Simulation summary

TaCo2Al5 (I4/mmm, tetragonal)
functional: r2SCAN
crystal density: 6.68 g/cm^3
energy relative to competing phases: 25 meV atom⁻¹
energy of cohesion: 4.85 eV/atom
density of states at the Fermi energy: 0.14 per eV per atom

HfGeTe4 (Cmc2_1, orthorhombic)
functional: r2SCAN+rVV10
crystal density: 7.11 g/cm^3
energy relative to competing phases: -14 meV atom⁻¹
energy of cohesion: 3.99 eV/atom
measured: density = 7.35 g/cm³ (orthorhombic, 113 K, X-ray density)

Ba2In3Bi4 (Cmce, orthorhombic)
functional: r2SCAN+rVV10
crystal density: 8.04 g/cm^3
energy relative to competing phases: 16 meV atom⁻¹
energy of cohesion: 3.05 eV/atom
density of states at the Fermi energy: 0.43 per eV per atom

ZnInAsSe (Pmn2_1, orthorhombic)
functional: r2SCAN
crystal density: 5.41 g/cm^3
energy relative to competing phases: 32 meV atom⁻¹
energy of cohesion: 2.91 eV/atom

HfZr2C2 (C2/m, monoclinic)
functional: r2SCAN
crystal density: 8.27 g/cm^3
energy relative to competing phases: 3 meV atom⁻¹
energy of cohesion: 7.49 eV/atom
density of states at the Fermi energy: 0.37 per eV per atom

LiAlSe2 (Pna2_1, orthorhombic)
functional: r2SCAN
crystal density: 3.42 g/cm^3
energy relative to competing phases: -101 meV atom⁻¹
energy of cohesion: 3.82 eV/atom

Fe4Ni5 (I4/mmm, tetragonal)
functional: r2SCAN
crystal density: 8.53 g/cm^3
energy relative to competing phases: 30 meV atom⁻¹
energy of cohesion: 4.74 eV/atom
density of states at the Fermi energy: 0.98 per eV per atom

Ba2AgTeO6 (I4/m, tetragonal)
functional: r2SCAN
crystal density: 6.84 g/cm^3
energy relative to competing phases: -7 meV atom⁻¹
energy of cohesion: 4.50 eV/atom

PdAsSe (P2_13, cubic)
functional: r2SCAN
crystal density: 7.46 g/cm^3
energy relative to competing phases: -48 meV atom⁻¹
energy of cohesion: 3.55 eV/atom
density of states at the Fermi energy: 0.52 per eV per atom
measured: PdAsSe (kalungaite, Pa-3): density = 7.59 g/cm³ (calculated from X-ray cell, natural mineral)

Ca3FeMoO7 (Cm, monoclinic)
functional: r2SCAN+U
crystal density: 4.22 g/cm^3
energy relative to competing phases: 78 meV atom⁻¹

YNiBC (P4/nmm)
functional: r2SCAN
crystal density: 5.88 g/cm^3
energy relative to competing phases: -23 meV atom⁻¹
energy of cohesion: 6.24 eV/atom
density of states at the Fermi energy: 0.16 per eV per atom

Ta3S2 (I4/mmm, tetragonal)
functional: vdW-DF-cx
crystal density: 12.23 g/cm^3
energy relative to competing phases: 115 meV atom⁻¹
density of states at the Fermi energy: 0.46 per eV per atom

Dy4Ni3Ir (Pmm2, orthorhombic)
functional: r2SCAN
crystal density: 10.54 g/cm^3
energy relative to competing phases: 25 meV atom⁻¹
density of states at the Fermi energy: 0.69 per eV per atom

PbTbCuSe3 (Pnma)
functional: r2SCAN
crystal density: 7.55 g/cm^3
energy relative to competing phases: -11 meV atom⁻¹
measured: PbTbCuSe3 (orthorhombic): density = 7.651 g/cm³ (calculated from X-ray cell)

BiCo2O6 (P-31m, trigonal)
functional: r2SCAN
crystal density: 7.43 g/cm^3
energy relative to competing phases: 15 meV atom⁻¹
energy of cohesion: 4.30 eV/atom
density of states at the Fermi energy: 0.56 per eV per atom

MgTaN2 (R-3m, rhombohedral)
functional: r2SCAN
crystal density: 9.34 g/cm^3
energy relative to competing phases: 95 meV atom⁻¹
energy of cohesion: 6.08 eV/atom
density of states at the Fermi energy: 0.25 per eV per atom

SrLaO2Br (Cmcm, orthorhombic)
functional: r2SCAN
crystal density: 4.92 g/cm^3
energy relative to competing phases: 14 meV atom⁻¹
energy of cohesion: 5.72 eV/atom

LiCd7 (Fm-3m, cubic)
functional: r2SCAN
crystal density: 7.86 g/cm^3
energy relative to competing phases: 37 meV atom⁻¹
energy of cohesion: 1.19 eV/atom
density of states at the Fermi energy: 0.31 per eV per atom

Ba3NbO6 (P1)
functional: r2SCAN
crystal density: 5.70 g/cm^3
energy relative to competing phases: 93 meV atom⁻¹
energy of cohesion: 5.82 eV/atom

nadorite (PbSbO2Cl)
functional: r2SCAN+rVV10
crystal density: 7.10 g/cm^3
energy relative to competing phases: -66 meV atom⁻¹
energy of cohesion: 4.09 eV/atom
measured: density = 7.02 g/cm³ (nadorite, single crystal, measured specific gravity)

FePd8 (I4/mmm, tetragonal)
functional: r2SCAN
crystal density: 11.40 g/cm^3
energy relative to competing phases: -7 meV atom⁻¹
energy of cohesion: 4.27 eV/atom
density of states at the Fermi energy: 0.76 per eV per atom

Li2FeSiO4 (Pmn21)
functional: r2SCAN
crystal density: 3.29 g/cm^3
energy relative to competing phases: 35 meV atom⁻¹
energy of cohesion: 5.36 eV/atom

chalcopyrite-type ZnGeP2
functional: r2SCAN+rVV10
crystal density: 4.21 g/cm^3
energy relative to competing phases: -46 meV atom⁻¹
energy of cohesion: 3.49 eV/atom
measured: density = 4.17 g/cm³ (chalcopyrite)

Ni5SiB (P4/mmm, tetragonal)
functional: r2SCAN
crystal density: 7.95 g/cm^3
energy relative to competing phases: 30 meV atom⁻¹
energy of cohesion: 5.22 eV/atom
density of states at the Fermi energy: 0.69 per eV per atom